Q: What does r2SCAN give for InBiSe$_{3}$ (No. 11)?
A: The average electron effective mass is 0.14 m_0.

Task: estimate the r2SCAN result for Al$_{5}$GaP$_{3}$As$_{3}$ (No. 25) (remark: doubtful).
Answer: average electron effective mass 0.32 m_0

Task: estimate the PBEsol result for CsKH2S2 (Pm).
Answer: average electron effective mass 0.38 m_0

Task: estimate the TASK result for Cs$_{2}$Ge$_{2}$BrCl$_{5}$ (No. 8).
Answer: average electron effective mass 0.95 m_0

Q: What does r2SCAN give for LiNaKP (No. 160)?
A: The average electron effective mass is 0.18 m_0.

Task: estimate the PBEsol result for Cs2ZnI3Cl (Immm).
Answer: average electron effective mass 0.46 m_0

Q: What does rMS-RPBEl give for Ra$_{4}$SbP$_{3}$H$_{4}$ (No. 160)?
A: The average electron effective mass is 0.55 m_0.

Q: What does optPBE-vdW give for BiAgLi$_{2}$S$_{4}$ (No. 121) (remark: doubtful)?
A: The average electron effective mass is 0.33 m_0.

Q: What does optPBE-vdW give for AgBa$_{2}$O$_{2}$I (No. 166) (remark: doubtful)?
A: The average electron effective mass is 0.59 m_0.

Q: What does PBEsol give for InCdRbF$_{6}$ (No. 149)?
A: The average electron effective mass is 0.62 m_0.

Task: estimate the AM05 result for Mg3ZnSe4 (P4/mmm).
Answer: average electron effective mass 0.23 m_0

Q: What does PBEsol give for MgGeO$_{3}$ (No. 12)?
A: The average electron effective mass is 0.34 m_0.